[DFT-r2SCAN] monoclinic ZrO2 in P21/c, vacancy of O next to a vacancy of O, charge 0, on the O site with 4 Zr at 2.15 to 2.27 Å (remark: the vacancy's electrons may be shared out unevenly): 2-atom average of the Zr net atomic charge (Bader) at 1.8 Å from the defect center = 1.90 e, 2-atom average of the O net atomic charge (Bader) at 2.4 Å from the defect center = -1.33 e, 2-atom average of the O net atomic charge (Bader) at 2.8 Å from the defect center = -1.38 e, 2-atom average of the Zr net atomic charge (Bader) at 3.0 Å from the defect center = 2.43 e, 2-atom average of the O net atomic charge (Bader) at 3.0 Å from the defect center = -1.37 e, Bader charge on a single Zr atom at 3.3 Å from the defect centre = 2.40 e